DFT results

When NiSi (Pnma) is measured, the linear thermal expansion coefficient is 12 10⁻⁶/K (approximate average for polycrystalline thin film). Calculations on orthorhombic NiSi (Pnma, no. 62) with r²SCAN yield a mean linear thermal expansion (100 K) of 4.2 ppm/K, a mean linear thermal expansion (200 K) of 8.2 ppm/K, a mean linear thermal expansion (300 K) of 9.6 ppm/K, a mean linear thermal expansion (400 K) of 10.2 ppm/K, a mean linear thermal expansion (500 K) of 10.6 ppm/K and a mean linear thermal expansion (700 K) of 10.9 ppm/K.
With r²SCAN, we obtain for MgPd5P (P4/mmm) a mean linear thermal expansion (100 K) of 7.5 ppm/K, a mean linear thermal expansion (200 K) of 10.6 ppm/K, a mean linear thermal expansion (300 K) of 11.5 ppm/K, a mean linear thermal expansion (400 K) of 11.9 ppm/K, a mean linear thermal expansion (500 K) of 12.1 ppm/K and a mean linear thermal expansion (700 K) of 12.2 ppm/K.
Calculations on F3Ir (R-3c, no. 167) with r²SCAN yield a mean linear thermal expansion (100 K) of 4.4 ppm/K, a mean linear thermal expansion (200 K) of 8.7 ppm/K, a mean linear thermal expansion (300 K) of 10.8 ppm/K, a mean linear thermal expansion (400 K) of 11.9 ppm/K, a mean linear thermal expansion (500 K) of 12.4 ppm/K and a mean linear thermal expansion (700 K) of 13.0 ppm/K.
With r²SCAN, we obtain for hexagonal close-packed Zr a mean linear thermal expansion (1000 K) of 6.5 ppm/K and a mean linear thermal expansion (1300 K) of 6.6 ppm/K.
When Sn (I41/amd) is measured, the linear thermal expansion coefficient is 21.4 10⁻⁶/K (β). With r²SCAN, we obtain for β-Sn (I41/amd, no. 141) a mean linear thermal expansion (100 K) of 18.8 ppm/K, a mean linear thermal expansion (200 K) of 21.0 ppm/K, a mean linear thermal expansion (300 K) of 21.0 ppm/K and a mean linear thermal expansion (400 K) of 22.0 ppm/K.
Calculations on ordered Cd0.5Zn0.5S (Pmc21, no. 26) with r²SCAN yield a mean linear thermal expansion (1300 K) of 7.4 ppm/K.
Experiment gives HgS (P3221) a linear thermal expansion coefficient of 18.1 10⁻⁶/K (trigonal, in the basal plane, 293 to 473 K). Calculations on cinnabar (HgS) with r2SCAN+rVV10 yield a mean linear thermal expansion (100 K) of 16.6 ppm/K, a mean linear thermal expansion (200 K) of 17.5 ppm/K, a mean linear thermal expansion (300 K) of 17.5 ppm/K, a mean linear thermal expansion (400 K) of 17.5 ppm/K, a mean linear thermal expansion (500 K) of 17.5 ppm/K and a mean linear thermal expansion (700 K) of 17.5 ppm/K.
Calculations on Cr2MnS4 (C2/m, no. 12) with r²SCAN yield a mean linear thermal expansion (1000 K) of 12.1 ppm/K.
With r²SCAN, we obtain for ordered Ga0.25Al0.75As (P-43m, no. 215) a mean linear thermal expansion (1000 K) of 6.0 ppm/K and a mean linear thermal expansion (1300 K) of 6.0 ppm/K.
With r²SCAN, we obtain for IrO8Ru3 (Immm, no. 71) a mean linear thermal expansion (1000 K) of 6.6 ppm/K and a mean linear thermal expansion (1300 K) of 6.7 ppm/K.
Calculations on chalcopyrite As2SnZn with r2SCAN+rVV10 yield a mean linear thermal expansion (1000 K) of 7.1 ppm/K and a mean linear thermal expansion (1300 K) of 7.1 ppm/K.
Calculations on L12 AlCu3 with r²SCAN yield a mean linear thermal expansion (100 K) of 9.1 ppm/K, a mean linear thermal expansion (200 K) of 13.4 ppm/K, a mean linear thermal expansion (300 K) of 14.6 ppm/K, a mean linear thermal expansion (400 K) of 15.1 ppm/K, a mean linear thermal expansion (500 K) of 15.4 ppm/K and a mean linear thermal expansion (700 K) of 15.6 ppm/K.
In experiments on SiO2 (P3221), the linear thermal expansion coefficient is 14 10⁻⁶/K (quartz, quartz sand). Calculations on alpha-quartz SiO2 (P3221) with r²SCAN yield a mean linear thermal expansion (100 K) of 4.0 ppm/K, a mean linear thermal expansion (200 K) of 6.5 ppm/K, a mean linear thermal expansion (300 K) of 8.1 ppm/K, a mean linear thermal expansion (400 K) of 9.1 ppm/K, a mean linear thermal expansion (500 K) of 9.7 ppm/K and a mean linear thermal expansion (700 K) of 10.3 ppm/K.
Calculations on A15 Nb3Te with r²SCAN yield a mean linear thermal expansion (100 K) of 5.5 ppm/K, a mean linear thermal expansion (200 K) of 7.8 ppm/K, a mean linear thermal expansion (300 K) of 8.3 ppm/K, a mean linear thermal expansion (400 K) of 8.6 ppm/K, a mean linear thermal expansion (500 K) of 8.7 ppm/K and a mean linear thermal expansion (700 K) of 8.8 ppm/K.
Calculations on N6Ta5 (P63/mcm, no. 193) with r²SCAN yield a mean linear thermal expansion (1000 K) of 7.2 ppm/K and a mean linear thermal expansion (1300 K) of 7.4 ppm/K.
With r²SCAN, we obtain for delafossite AgInO2 (R-3m) a mean linear thermal expansion (1300 K) of 8.1 ppm/K.